DFT results

r²SCAN gives Nb9O (space group Im-3m, cubic) a calculated band gap E_g of 0.00 eV.